{"compound": "niobium platinum germanide (NbPtGe)", "space_group": "P2₁/m", "system": "(010) surface, 7.8 Å thick layer", "method": "r2SCAN+SOC", "work function [eV]": 4.56}
{"compound": "PdS", "space_group": "P63/mmc", "system": "(11-20) surface, 9.0 Å film", "method": "BLYP", "work function [eV]": 4.87}
{"compound": "lanthanum rhodium phosphide (LaRh₂P₂)", "space_group": "I4/mmm", "system": "(100) surface, 8.3 Å thick layer", "method": "PBEsol", "work function [eV]": 4.10}
{"compound": "intermetallic MgTiZn₂", "system": "(110) film, film thickness ~9 Å", "method": "HISS", "work function [eV]": 4.31}
{"compound": "scandium tin telluride (Sc₅SnTe₅)", "space_group": "C2/m", "system": "(100) surface, 18.4 Å thick layer", "method": "HSE06", "work function [eV]": 3.72}
{"compound": "HP-LaPdSn (101̄0)", "system": "6.6 Å thick layer", "method": "HSE06", "work function [eV]": 2.71}
{"compound": "CaZr4Zn5", "space_group": "P4/mmm", "system": "(110) surface, 4.7 Å film", "method": "vdW-DF-C09", "work function [eV]": 3.12}
{"compound": "SeSiY₂ (101̄0)", "space_group": "R3̄m", "system": "4.7 Å thick layer", "method": "PBEsol", "work function [eV]": 3.57}
{"compound": "strontium bismuth oxide (Sr₃Bi₂O)", "space_group": "Cmcm", "system": "(110) surface, 3.8 Å thick layer", "method": "PBEsol", "work function [eV]": 3.72}
{"compound": "gadolinium iron carbide (GdFeC₂)", "space_group": "Amm2", "system": "(010) surface, 13.5 Å thick layer", "method": "PBEsol", "remark": "doubtful", "work function [eV]": 4.14}
{"compound": "intermetallic Ni₂Cu₂Al₃ (112̄0)", "space_group": "R3m", "system": "5.4 Å thick layer", "method": "r2SCAN+rVV10", "work function [eV]": 4.43}
{"compound": "intermetallic Ti₅NbZn₆ (001)", "space_group": "Immm", "system": "17.8 Å thick layer", "method": "r2SCAN", "remark": "doubtful", "work function [eV]": 3.82}